We ran r²SCAN on MnPt2Al4 (R-3m) and found that its incompressibility is 150 GPa.
We ran r2SCAN+rVV10 on rhombohedral Y₆TeO₁₂ (R3̄, No. 148) and found that its incompressibility is 158 GPa.
We ran r²SCAN on cubic VCo (Pm3̄m, No. 221) and found that its incompressibility is 210 GPa.
We ran r2SCAN+D4 on orthorhombic BiAsTe₃ (Pnma, No. 62) and found that its incompressibility is 23 GPa.